| Crystal | Case | Theory | Remark | Effective coordination number of O | Mean bond length of O [Å] |
|---|---|---|---|---|---|
| B-doped polar orthorhombic Hf0.5Zr0.5O2 (Pca2₁) with B on 12.5% of cation sites and charge-compensating vacancies on 3.12% of O sites | zero external stress, random alloy modelled by one Hf14Zr14B4O62 SQS | r2SCAN+rVV10 | - | 2.8 | 1.979 |
| tetragonal (P42/nmc) phase of Hf0.5Zr0.5O2 doped with Gd on 12.5% of cation sites, with 3.12% of the O sites vacant for charge compensation | epitaxial constraint: polar phase (111), biaxial strain +2%, orientation of lowest energy for this phase, 1 SQS, Hf14Zr14Gd4O62 | r2SCAN+rVV10 | the tetragonal cell is distorted, and is tetragonal only on average | 3.3 | 2.160 |